Calculated properties

Compound	System	Functional	Remark	Isotropic ⁷⁵As hyperfine coupling a [MHz]	Axial ⁷⁵As hyperfine coupling b (A∥ = a + 2b) [MHz]
GaAs	Sn at the Ga position neighboring an As-on-Ga antisite, charge 0, spin 1/2, about Cs symmetry, nucleus: As with 3 As at 2.51 Å, part of the defect and with the most spin	r²SCAN on HSE06 geometries	the isotropic part lacks core polarization; in a test radical the isotropic part was over 25% off the all-electron value	1014	133